[DFT (r2SCAN)] 3C-silicon carbide [F4̄3m, No. 216], H interstitial paired with B at the C position, 3C polytype, charge 0, C2v symmetry, local vibrational mode: the 2nd highest of 3, a bend or wag of H across its bond to B: harmonic wavenumber = 1556 cm-1, harmonic wavenumber (D in place of the defect's H) = 1133 cm-1
[optB86b-vdW on r²SCAN geometries] TiB2 [P6/mmm], dissolved Rh, rich limits set by the pure elements or spontaneous vacancies, ignoring other compounds (remark: the same calculation in r2SCAN missed its lab check; may not be converged with the cell's size; this route is in doubt): equilibrium activation energy of diffusion by Ti vacancies, from its most stable site (Ti-rich) = 10.35 eV, equilibrium activation energy of diffusion by Ti vacancies, from its most stable site (B-rich) = 6.75 eV
[ωB97X-D3(BJ)] the transition state of the gas-phase reaction Ru(C2H5)Cp(CO)2 + Si(OH)3(Si(OH)3) → Ru(Si(OH)3)(C2H5)(CO)2 + Si(OH)3(cyclo[CHCHCHCHCH]), singlet path, step 2 of 2; second reactant: a molecular model of an oxygen vacancy, which is an Si-Si bond; surface modeled: silica: Si-C distance (bond that the reaction forms) = 2.13 Å, Si-C Mayer bond order (bond that the reaction forms) = 0.59
[RPBE//r²SCAN+rVV10] six-coordinate site of α-AlF₃(011̄2), reaction Al(HCOO)2* + F* + HCOOH(g) → Al(HCOO)3* + HF(g) at a top Al atom (originally bonded to 6 F), 1.92 nm^2 surface supercell (remark: not checked against measurements; a state may be metastable): reaction energy of the ligand's uptake = 0.88 eV
[r²SCAN-D4/SMD//B3LYP-D4] reaction of water with Ge(OH)₃-OSiH₃ (SiGe oxide cluster model) that breaks the Ge–O bond in aqueous solution, microsolvated with 1 extra H2O, in neat H2O, associative (via adduct) (remark: this method missed its lab check; the change with temperature is unreliable): log10 of the Eyring rate per bond in s⁻¹ (80 °C, in pure water) = 2.2, log10 of the Eyring rate per bond in s⁻¹ (160 °C, in pure water) = 2.5
[r²SCAN on r²SCAN+rVV10 geometries] a-ZnSnO₃, one Ne atom, at the bottleneck of one simulation cell, centered 1.04 Å from the nearest atom of the unperturbed glass, shortest guest–host contact Ne···Zn 2.11 Å (remark: not checked against measurements; a learned potential made the glass; bonds of the glass change; the gas only turns or shifts at the saddle): barrier to permeation (highest point of the easiest path through the glass, relative to the free gas) = 2.12 eV, barrier to diffusion (highest point of the easiest path through the glass, relative to the lowest site) = 1.51 eV
[r²SCAN+rVV10] bulk Al2O3 [R-3c], etch reaction 1/2 Al2O3(s) + 3 HCl(g) + 2 N2H4(g) → AlCl3(N2H4)2(g) + 1.5 H2O(g): overall reaction energy per atom removed = -1.45 eV
[DFT (r2SCAN)] Si₂CN₄ (silicon carbodiimide nitride) [Aea2, No. 41], Ni interstitial: Bader charge of the Ni atom (defect charge +2) = 1.16 e, Bader charge of the Ni atom (defect charge +1) = 0.76 e, Bader charge of the Ni atom (defect charge 0) = 0.53 e, Bader charge of the Ni atom (defect charge -1) = 0.50 e, Bader charge of the Ni atom (defect charge -2) = 0.61 e, Bader charge of the Ni atom (defect charge -3) = 0.61 e
[binary-encounter-Bethe (BEB) theory on G0W0 levels//ωB97X-D3(BJ)] gaseous Sn(OH)(OiPr), name: hydroxo(isopropoxo)tin (remark: this method missed its lab check): peak total electron-impact ionization cross section = 16.6 Å²
[DFT (r2SCAN)] non-crystalline In–Ga–Zn oxide with [In]:[Ga]:[Zn] = 3:1:2, In atom (neighbours O at 2.11, 2.12, 2.14 and 2.19 Å; H at 1.82 Å; nearest metal Zn at 2.95 Å; 1.82 Å from the defect) at interstitial H (charge -1; as H on metal; nearest metals In at 1.8 Å, Zn at 2.0 Å, Ga at 2.7 Å, In at 2.8 Å and Zn at 2.9 Å) (remark: not checked against measurements; a learned potential made the glass; usually not the lowest form at this charge; includes a lasting rearrangement of the glass; without the cell's charged background, about 0.2 eV higher per unit of positive charge; with the core hole its sign may differ): initial-state In 1s binding-energy shift (relative to its element's mean in the defect-free film) = 0.04 eV, initial-state In 1s binding-energy shift (relative to the same atom without the defect) = -0.11 eV
[r²SCAN+rVV10] β-Si₃N₄(0001) with 6.0 × 10^14 cm⁻² NH₂ and 6.0 × 10^14 cm⁻² NH, etch step (*N)SiF3 + HCl(g) + H2O(g) → *NH + H2O(g) + SiClF3(g) (HCl breaking the last Si-N back bond, with H2O as the proton's relay; once the site has reacted with 2 HF; the site also has a dative bond), 1.50 nm^2 surface supercell (remark: not checked against measurements; other bonds change too; the reference surface relaxed to a lower form): reaction energy (from the separated reactants to the separated products) = -0.01 eV
[harmonic transition-state theory on RPBE//rev-vdW-DF2] the reaction CH3CH2CH2N(CH3)CH3* → CH3CHCH2N(CH3)CH3* + H* on Al/Cu-terminated θ-CuAl2(101): log10 of the forward rate constant in s⁻¹ (200 °C) = -5.2, log10 of the forward rate constant in s⁻¹ (300 °C) = -2.2, log10 of the forward rate constant in s⁻¹ (400 °C) = 0.0, log10 of the backward rate constant in s⁻¹ (300 °C, per site at unit coverages) = 3.4, log10 of the reaction probability per collision from the gas (300 °C) = -19.6
[r²SCAN+rVV10] Si(100)-(2×1), with one NH2 and one H on each dimer, and every NH2 on the same side of the row, band of the N-H stretch of weakly hydrogen-bonded NH bonded to Mo and Si (one mode per cell) at the reacting site after the step N-H* + MoO2Cl2 → N-MoO2Cl* + HCl, 1.2 nm² cell (remark: not checked against measurements; the product may have lower forms): infrared intensity (per cell, field normal to the surface) = 5.8 km/mol
[HSE06 ΔSCF on r²SCAN+rVV10 geometries] bare, unpassivated (110) GaAs, N atom (bonded to 2 C and Ti; one of 2 alike) of intact adsorbed Ti(NMe2)4, 0.74 nm⁻² coverage (remark: its lab check passed, but had no case like this): core-level N 1s binding energy (from the vacuum level of the adsorbate-free surface, calibrated to one measured line) = 403.35 eV
[r²SCAN+rVV10//rev-vdW-DF2] dissociation of adsorbed CO into adsorbed C and O atoms on the Hf/N-terminated HfN(100) surface (remark: the same calculation in rev-vdW-DF2 missed its lab check; the barrier may be too low, as DFT didn't follow the whole path): activation barrier from the adsorbed reactant = 0.59 eV, energy of the transition state relative to the gas-phase reactant = -0.69 eV
[LC-ωPBE-D3(BJ)/SMD//B3LYP-D4] aqueous cleavage of the Si-O bond of Si(OH)3-OB(OH)2 (a cluster model of borosilicate glass) by F⁻ with NH4⁺, reactants plus 3 explicit H2O, preformed etchant complex conc. 1 M, associative mechanism (remark: this method missed its lab check; the change with temperature is unreliable): log10 of the Eyring rate per bond in s⁻¹ (80 °C, 1 mol/L of preassociated etchant) = 2.6
[transition-state theory on HSE06-D3(BJ)//r²SCAN+rVV10] otherwise adsorbate-free GaSb(110) surface, reaction SiH3* → SiH2* + H* (decomposition of an adsorbed fragment; the group's H moves to a surface Ga atom that is two bonds from its site, and its Si atom bonds to a surface Sb atom that is bonded to its site) at two bonded surface atoms (Ga-SiH3 and Sb-H), periodic surface cell, 1.58 nm² (remark: r2SCAN+rVV10 missed its lab check on barriers): log10 of the rate constant of crossing the barrier in s⁻¹ (400 °C) = 2.3, log10 of the rate constant of crossing the barrier in s⁻¹ (550 °C) = 4.1, log10 of the rate constant of crossing the barrier in s⁻¹ (700 °C) = 5.4
[DFT (r2SCAN)] bixbyite In2O3 [Ia-3], Se on O's site, charge +4, Se relaxed off the site, like an interstitial beside a vacancy: distance from Se to O (the 2 nearest O among the neighbors of Se and of its starting site) = 1.78 Å, stretching force constant between Se and O (the 2 nearest O among the neighbors of Se and of its starting site) = 18.8 eV/Å², distance from Se to In (the nearest In among the neighbors of Se and of its starting site) = 2.66 Å, stretching force constant between Se and In (the nearest In among the neighbors of Se and of its starting site) = 5.7 eV/Å², distance from Se to In (the 2nd nearest In among the neighbors of Se and of its starting site) = 3.04 Å, stretching force constant between Se and In (the 2nd nearest In among the neighbors of Se and of its starting site) = 1.8 eV/Å²
[r²SCAN+rVV10] α-cristobalite SiO₂(101) slab bearing 4.9 single silanols (≡Si-OH) per square nanometer of surface, band of the bend of OH bonded to Si and Y (one mode per cell) at the reacting site before the step Y-O-H* + HfCl4 → Y-O-HfCl3* + HCl (earlier: YCp3 binds at O-H and loses Cp as CpH, then H2O replaces the grafted group's Cp with OH, releasing CpH (twice)), supercell cross-section 1.6 nm² (remark: not checked against measurements; one OH had gained or lost an atom beforehand, which the equation doesn't show; noisy force constants): infrared intensity (per cell, field normal to the surface) = 63 km/mol
[r²SCAN+rVV10 on rescaled PBEsol geometries] Co (cobalt) [Fm3̄m, No. 225], close-packed step with a triangular microfacet (type B) between (111) terraces, non-reconstructed (553) vicinal slab, 1 ML step height, 9.2 Å terrace width (remark: such dipoles came out smaller than the few measured ones): step dipole moment per period (positive if it lowers the work function) = 0.215 D
[HSE06 at r²SCAN's lattice] wurtzite gallium nitride [P6₃mc, No. 186], P at the N position paired with B at the Ga position, charge 0, Cs symmetry, local vibrational mode: the highest of 7: harmonic wavenumber = 858 cm-1
[DFT (r2SCAN)] substitutional Zr on the Si site near the interface of orthorhombic Hf₀.₅Zr₀.₅O₂(100) on amorphous SiO₂, z = 1.1 Å into a-SiO₂ (z = 0 at interface 1), bonding neighbors: 4 O (remark: one site in one model; a metastable level in HSE06; the same calculation in HSE06 missed its lab check): transition level above valence band of orthorhombic Hf0.5Zr0.5O2 (+1/0) = 0.13 eV
[ωB97M-V//r²SCAN+rVV10] fluorinated monoclinic ZrO2(-111), with 18.0 F per nm², ligand transfer F* + HCOOH → HCOO* + HF, which hands HCOO to a top Zr atom (originally bonded to 5 F and 3 O), 1.33 nm² cell (remark: r2SCAN+rVV10 missed its lab check on barriers; the product has a lower form; the starting site has a lower form; the surface is metastable, as it has a lower form): overall barrier (largest rise from any state to a later one, desorption included) = 1.38 eV
[rev-vdW-DF2] bare CoSi2(111), ending in a Si-Co-Si trilayer, ordered monolayer of the phosphonic acid C12H27O3P (R-PO(OH)2 → RPO3H* + ½ H2, R = dodecyl) (remark: not checked against measurements; a small difference, which magnifies errors; at one density or more, a proton has passed between the heads, so the equation gives their average form; at one density or more, includes a rearrangement of the surface): reaction energy per added molecule (on going from 3.28 to 4.10 per nm², negative if favourable) = -3.5 eV
[a mean-field microkinetic model on r²SCAN+rVV10//rev-vdW-DF2 (worse than guessing on published processes)] thermal HfSi ALD on Si-terminated HfSi(210) (b < c < a) using a HfBr₄/Si₂H₆ pulse sequence, doses: 10 Pa for 2 s then 100 Pa for 10 s, with 5 s purges (remark: this model missed its lab check; some by-products' volatility is assumed; no growth of HfSi; that may be false, as this functional puts deposition too far uphill): net Hf growth per cycle (100 °C) = 0.00 atoms/nm², net Si growth per cycle (100 °C) = 0.00 atoms/nm², net Hf growth per cycle (200 °C) = 0.00 atoms/nm², net Si growth per cycle (200 °C) = 0.00 atoms/nm², net Hf growth per cycle (300 °C) = 0.00 atoms/nm², net Si growth per cycle (300 °C) = 0.00 atoms/nm²
[harmonic transition-state theory on rev-vdW-DF2] the reaction Rh(acac)(CO)2* → Rh(acac)(CO)* + CO* on Rh(211) precovered with 4.5 Si per nm², 1.78 nm² cell, acac: acetylacetonate (remark: this method missed its lab check on clean surfaces' barriers; may be too fast, as any rise to the separated fragments isn't counted): log10 of the forward rate constant in s⁻¹ (200 °C) = 3.9, log10 of the forward rate constant in s⁻¹ (300 °C) = 5.3, log10 of the forward rate constant in s⁻¹ (400 °C) = 6.2, log10 of the reaction probability per collision from the gas (300 °C) = 0.0
[PBEsol on r²SCAN geometries] TiC (titanium carbide) [Fm3̄m, No. 225], vacancy-mediated Ti self-diffusion, self-diffusion (remark: not checked against measurements; a lower path may be missing; activation energies built on it missed their lab check): migration barrier (in all three dimensions) = 4.90 eV
[r²SCAN on HSE06 geometries] rutile TiO2 [P42/mnm], Ir on Ti's site, charge 0, spin 1/2, about C2h symmetry, nucleus: O with 2 Ti at 1.91 to 1.95 Å and 1 Ir at 2.02 Å, 2.02 Å from the atom with the most spin, mean of 2 alike: quadrupole coupling eQVzz/h of ¹⁷O = -4.97 MHz, net spin on the atom (in its Voronoi cell) = 0.005 electrons
[DD-r²SCAN + one-dimensional multiphonon theory with HSE06 coupling] diamond (carbon), H interstitial paired with a S substitutional, spin magnetic moments of 1 and 0 μB in charge states 0 and -1, respectively (remark: such values missed their lab check badly, and real capture can be far faster): direct multiphonon capture cross-section at 300 K (electron capture at charge 0) = 3.2e-15 cm²
[hybrid DFT (HSE06)] cubic BAs [F-43m], Y on B's site, charge +2, Y relaxed off the site (remark: rough, as its electronic state depends on the k-points; the force constants are rough): on-site force constant of Y (softest direction) = 7.1 eV/Å², on-site force constant of Y (intermediate direction) = 20.3 eV/Å², on-site force constant of Y (stiffest direction) = 22.0 eV/Å²
[r²SCAN ΔSCF on r²SCAN+rVV10 geometries] hydroxylated wurtzite ZnO(0001) with a bridging OH density of 5.6 × 10¹⁴ cm⁻², surface Zn atom (bonded to 3 O, and to Cl of the adsorbate; 1.3 Å below the adsorbate-free surface's top heavy atom) beside reacted SiHCl3 (split into Cl2HSi (on O) and Cl (on Zn)), 0.92 nm⁻² coverage (remark: its lab check passed, but had no case like this; the slab has an unscreened polarization field; the slab's own field lowers the top's lines by roughly 0.2 eV against the substrate's; other products may be lower): core-level Zn 2p3/2 binding-energy shift (relative to the substrate's own line) = 0.05 eV, initial-state part of the Zn 2p3/2 shift (relative to the substrate's own line) = 0.00 eV
[rev-vdW-DF2] HCl adsorbed on Si-terminated NiSi₂(111) precovered with 9.5 Cl per nm², cell cross-section 1.15 nm^2 (remark: this method missed its lab check on clean surfaces; the surface itself rearranges): adsorption energy (negative if bound) = -0.19 eV, change in adsorption energy from the clean surface (positive if weaker) = 0.01 eV